Within r2SCAN+rVV10, Na₇C₁₈(BH₄)₃ (space group No. 156) is found to have a B0 of 76 GPa.

Nb₂Ti₃Sr₄O₁₅ (space group No. 166) was studied in r²SCAN, where its B0 equals 194 GPa.

ReCoN₂ (space group No. 174) was studied in r²SCAN, where its B0 equals 259 GPa.

Within r²SCAN, Sr2YPaO6 (space group P21/c) is found to have a B0 of 128 GPa.

AgIn2AlSb2Te2 (space group P-4m2) was studied in r2SCAN+rVV10, where its B0 equals 48 GPa.

Au₂Gd₄O₉ (space group No. 60) was studied in r²SCAN, where its B0 equals 134 GPa.

Ir₂Nd₂BaH₁₂Te (space group No. 164) was studied in r²SCAN, where its B0 equals 54 GPa.

Within r2SCAN+U, Mn₂Ho₂O₇ pyrochlore is found to have a B0 of 213 GPa.